the magnesium hafnium zirconium nitride Mg$_3$HfZr$_2$N$_6$ (C2/m) was studied in r2SCAN (remark: without LO-TO splitting), where its highest phonon wavenumber at q = 0 (without LO–TO splitting) equals 655 cm-1. the cadmium zinc oxide CdZnO$_2$ (P3m1) was studied in r2SCAN (remark: without LO-TO splitting), where its highest phonon wavenumber at q = 0 (without LO–TO splitting) equals 548 cm-1. Within r2SCAN, Ba2SrHf2O7 (I4/mmm) (remark: without LO-TO splitting) is found to have a highest phonon wavenumber at q = 0 (without LO–TO splitting) of 741 cm-1. NaNO2 (Imm2) was studied in r2SCAN (remark: without LO-TO splitting), where its highest phonon wavenumber at q = 0 (without LO–TO splitting) equals 1367 cm-1. Measurements on it find a highest zone-centre phonon of 1320 cm⁻¹ (ferroelectric, 298 K, nu1 internal mode, A1; only TO frequencies listed).